{"formula": "ScCuOTe", "sg": "Pmm2", "xc": "DFT (PBEsol)", "cell volume per atom [Å^3/atom]": 18}
{"formula": "ScAlGa2N4", "sg": "R3m", "case": "+1.6% biaxial strain in the (0001) plane", "xc": "PET-MAD-S 1.6 (machine-learned potential)", "E_strained − E_unstrained [meV/atom]": 8.754, "mean in-plane stress (negative in compression) [GPa]": 8.957}
{"formula": "Sn₃TiS₈", "sg": "R3̄m, rhombohedral", "case": "under biaxial strain of +2.25% in the (0001) plane, other dimensions fixed", "xc": "DFT (PBEsol)", "E_strained − E_unstrained [meV/atom]": 6.132, "mean in-plane stress (negative in compression) [GPa]": 1.991}
{"formula": "Cs2SnGeI6", "sg": "P4/m", "case": "-3% uniaxial strain along [001]", "xc": "hybrid DFT (HSE06)", "remark": "doubtful: it includes the strain energy of another functional's geometry", "E_strained − E_unstrained [meV/atom]": 14.24}